First-principles data

DFT-r2SCAN predicts that a near-interface Ga dangling bond backed by three N, SiO2 on the polar faces of GaN (0.7 Å into the GaN from interface 1, the Ga face, (0001), of GaN against SiO2, total charge 0, reaction: Ga-Cl + H2O → Ga-OH + HCl) (remark: one path at one site in one model; not checked against measurements) has a relative energy of the initial configuration (zero: neutral passivated defect alone + gaseous H2O) of -1.24 eV, an energy of the transition state with respect to a lone neutral passivated site and a free H2O molecule of 0.77 eV and a final-state energy relative to the isolated neutral passivated site and gas-phase H2O of 0.38 eV.